KCP in Cc, monoclinic was studied in r²SCAN, where its electron effective mass m* equals 1.08 m₀.
TlHgRhI6 in P312, trigonal was studied in WC, where its electron effective mass m* equals 0.47 m₀.
InGa5P3As3 in P3m1, trigonal was studied in HLE16, where its electron effective mass m* equals 0.09 m₀.
Within r²SCAN, Tl2PdHgBr6 in C2/m, monoclinic is found to have an electron effective mass m* of 1.38 m₀.
CaGaAlS4 in Cmcm, orthorhombic was studied in GGA-PBEsol, where its electron effective mass m* equals 0.49 m₀.
BaAlGaO4 in Cc, monoclinic was studied in GGA-PBEsol, where its electron effective mass m* equals 0.40 m₀.
Within TPSS, Mg6Te5S in P31m, trigonal is found to have an electron effective mass m* of 0.21 m₀.
Within r²SCAN, Rb3LuBr5Cl in P1, triclinic is found to have an electron effective mass m* of 0.41 m₀.
Within r²SCAN, Cd3PbS3Te in P3m1, trigonal is found to have an electron effective mass m* of 0.26 m₀.
InBAl3N5 in R3m was studied in LDA, where its electron effective mass m* equals 0.36 m₀.
Rb2KInI4 in P2/m, monoclinic was studied in mTASK (remark: doubtful), where its electron effective mass m* equals 0.89 m₀.
Zn3V2O8 in P-1, triclinic was studied in optB86b-vdW, where its electron effective mass m* equals 2.36 m₀.
Within AM05, CsRbKIrBr6 in F-43m, cubic is found to have an electron effective mass m* of 0.60 m₀.
CaSc2HfO6 in R-3, rhombohedral was studied in TM, where its electron effective mass m* equals 1.58 m₀.
ordered Ca2AsCl0.5I0.5 in R-3m, rhombohedral was studied in PBEsol+D3(BJ), where its electron effective mass m* equals 0.39 m₀.
Within GGA-PBEsol, In2H2I3Br in Fmm2 is found to have an electron effective mass m* of 0.21 m₀.